First-principles data

In on Sn's site in free-standing monolayer SnS (puckered) / r2SCAN+rVV10+SOC (remark: such values missed their lab check) / trap level E_t − E_v (+/−) 0.77 eV / trap depth E_c − E_t (+/−) 1.01 eV / ε(+1/-1) − E_vac -4.19 eV
Hf(NMe2)4 adsorbed on bare anatase TiO2(101), adsorbed without dissociation, 0.52/nm² / r2SCAN+rVV10 in VASP (remark: not checked against measurements; partly dissociated, with a bond stretched by over 18%) / E_ads (negative for stable adsorption) -3.66 eV
gas-phase reaction GeMe3(OiPr) → GeMe2(OiPr) + Me / PBE0-D3(BJ) / bond strength as the dissociation enthalpy at T = 298 K 324.2 kJ/mol / molar reaction entropy Δ_rS_m at 298 K and 1 bar 165 J/(mol K)
perovskite KNbO3, (001) film at +3% biaxial strain, space group Amm2, pseudocubic axes a ≤ b, single domain at 0 K and fixed strain / PBEsol (remark: the same calculation in r2SCAN+rVV10 missed its lab check; the cell is polar, so this may be a frozen ferroelectric's response) / isotropic average of the static dielectric tensor 31.1 / out-of-plane ε(0) 59.3 / static dielectric constant along a 17.0 / static κ along the b axis 17.0 / static ε_r along c 59.3